nitrogen vacancy with an added fluorine atom near the interface of Si3N4 deposited on the polar faces of GaN, interface 1 (Si3N4 on Ga-polar GaN(0001)), 3.9 Å into the GaN
functional: HISS
remark: one site in one model; shallow levels aren't counted
lowest-energy charge state with the Fermi level at the GaN valence band edge: 2 e
most stable defect charge when the Fermi energy is at the bottom of the GaN conduction band: 0.00 e

N_O near the SiO2/GaN polar-face interfaces, 2.0 Angstrom into the amorphous SiO2 layer from interface 2, the N-face (000-1) GaN/SiO2 interface, site bonded to 1 Ga, 1 Si
functional: TASK
remark: one site in one model; shallow levels aren't counted
lowest-energy charge state with the Fermi level at the GaN valence band edge: 2 e
most stable defect charge when the Fermi energy is at the bottom of the GaN conduction band: -1 e

V_Ga-H complex near the interface of Al2SiO5 on GaN(0001), interface 1 (Al2SiO5 on Ga-polar GaN(0001)), 3.5 Å into the GaN
functional: HISS
remark: one site in one model; shallow levels aren't counted; the defect moves or rebonds away from this site; includes a wider rearrangement of the stack; a more oxidized form may be more stable
lowest-energy charge state with the Fermi level at the GaN valence band edge: 4 e
most stable defect charge when the Fermi energy is at the bottom of the GaN conduction band: -2 e